Simulation summary

divanadium carbide (V₂C) in Pnma / r2SCAN / reflectance at 589 nm: 56.40 % / refractive index at 589 nm: 3.887 / extinction coefficient at 589 nm: 3.432 / refractive index at 193 nm: 1.831 / extinction coefficient at 193 nm: 2.669
InGaAl₈As₄Sb₆ in Pm / PBEsol / reflectance at 589 nm: 40.32 % / refractive index at 589 nm: 4.358 / extinction coefficient at 589 nm: 0.709 / refractive index at 193 nm: 0.871 / extinction coefficient at 193 nm: 2.274 / onset of strong absorption (10 per μm): 1.956 eV
Cu2HgSnSSe3 in Cm / PBEsol / reflectance at 589 nm: 30.68 % / refractive index at 589 nm: 2.951 / extinction coefficient at 589 nm: 1.190 / refractive index at 193 nm: 1.894 / extinction coefficient at 193 nm: 1.891
WMoPd4 in P4/mmm / MVS / reflectance at 589 nm: 64.13 % / refractive index at 589 nm: 2.358 / extinction coefficient at 589 nm: 3.876 / refractive index at 193 nm: 0.973 / extinction coefficient at 193 nm: 2.413
MgLa2C2 in I4/mmm / r2SCAN / reflectance at 589 nm: 38.01 % / refractive index at 589 nm: 2.543 / extinction coefficient at 589 nm: 1.964 / refractive index at 193 nm: 1.693 / extinction coefficient at 193 nm: 1.343
AgAl in P6/mmm, keeping the AgIn lattice / r2SCAN / reflectance at 589 nm: 79.97 % / refractive index at 589 nm: 1.607 / extinction coefficient at 589 nm: 5.029 / refractive index at 193 nm: 0.676 / extinction coefficient at 193 nm: 1.363
Sn₂WMoS₈ in P3m1 / rev-vdW-DF2 / reflectance at 589 nm: 42.04 % / refractive index at 589 nm: 4.223 / extinction coefficient at 589 nm: 1.366 / refractive index at 193 nm: 2.034 / extinction coefficient at 193 nm: 2.583
ordered Ir₂Te₁.₂₅S₁.₇₅ in P1, +2.4% (001) biaxial strain, out-of-plane dimension fixed / PBEsol / reflectance at 589 nm: 49.66 % / refractive index at 589 nm: 4.161 / extinction coefficient at 589 nm: 2.535 / refractive index at 193 nm: 1.684 / extinction coefficient at 193 nm: 2.102